1. Sc3C (R-3m), (10-11) surface, ending in Sc over Sc and C and, on the other side, ending in Sc over C: r2SCAN average surface energy of the two slab faces 1.42 J m-2, mean direction-averaged surface stress (tensile positive) 0.9 N/m
2. MgCd3O4 (P-43m, no. 215), O_i: r²SCAN with HSE06 band edges trap level Et − Ev (1+/0) 0.92 eV, trap depth Ec − Et (1+/0) 0.91 eV
3. Mg2Pt5Ga (Pbam, no. 55), neutral V_Ga, Ga-rich: r2SCAN ΔEf 3.4 eV
4. monoclinic zirconia (P21/c, no. 14), C_O-C_O complex: HSE06 (remark: a level of C_O–C_O may be missing) trap level Et − Ev (4+/2+) 2.38 eV, trap depth Ec − Et (4+/2+) 2.83 eV, trap level Et − Ev (2+/1+) 3.53 eV, trap depth Ec − Et (2+/1+) 1.68 eV, trap level Et − Ev (1+/0) 3.58 eV, trap depth Ec − Et (1+/0) 1.63 eV
5. Sr2ScGaO5 (Ima2), Ga vacancy: r²SCAN with HSE06 band edges (remark: further charges may be stable) no. of unpaired e⁻ (charge +3) 0.00, no. of unpaired e⁻ (charge +2) 1, no. of unpaired e⁻ (charge +1) 2, no. of unpaired e⁻ (charge 0) 1, no. of unpaired e⁻ (charge -2) 1, no. of unpaired e⁻ (charge -3) 0.00
6. zinc-blende GaAs (F-43m), Cu on Ga's site next to a vacancy of As: r2SCAN (remark: the host may rearrange around Cu_Ga–v_As(-3); v_As can rearrange into a lower defect) association energy (energy cost of separating the pair) for (Cu_Ga–V_As)³⁻ from Cu_Ga²⁻ + V_As¹⁻ 0.15 eV
7. GdZnAsO (P4/nmm), (101) surface, ending in Gd over ZnO: r2SCAN local magnetic moment of the topmost Gd atoms 6.77 μ_B
8. La3NbO7 (Cmcm), (001) surface, ending in 2 O over LaNb, from the bulk band edges: r2SCAN electron affinity (EA) 2.7 eV
9. Ag2Mg2SeO6 (13-1) surface (C2/m, no. 12), O-terminated, with 2 O beneath: r2SCAN displacement of surface oxygen atoms away from the middle of the slab -0.09 Å
10. MoBe12 (110) surface (I4/mmm, no. 139), terminated by half a layer of Be, with 2 Be and 2 Be beneath: r2SCAN vacuum work function 4.9 eV
11. La2Ni2O5 (C2/c, no. 15), neutral V_O, site 8f at 0.23 0.04 0.98, O-rich: r²SCAN+U ΔEf 4.5 eV
12. Bi2NiO6 (100) surface (P42/mnm, no. 136), terminated by 3 O, with Bi2Ni beneath: r2SCAN surface energy 1.0 J m-2